Computed values

Ca2 Ge3 O8 (C2/m) was studied in rigid-ion Morse (force field), where its bulk modulus equals 149 GPa.
Within PBEsol, NiAs-type ZrTe is found to have a bulk modulus of 105 GPa.
Within PBEsol, Ga1 La1 Pd1 (P-62m) is found to have a bulk modulus of 89 GPa.
F2 N1 P1 (Cmc2₁) was studied in rVV10, where its bulk modulus equals 17 GPa.
C5 Hf4 V1 (I4/mmm) was studied in PET-MAD-S 1.6 (machine-learned potential), where its bulk modulus equals 231 GPa.
Within HSE06, Au1 Nb2 (Fmmm) is found to have a bulk modulus of 185 GPa.
Within PET-OMat-S (machine-learned potential), ordered In₀.₂Ga₀.₈P (R3m) is found to have a bulk modulus of 71 GPa.
Al8 Cu2 Ni2 Ru3 W1 (Fmmm) was studied in PET-OMat-S (machine-learned potential), where its bulk modulus equals 156 GPa.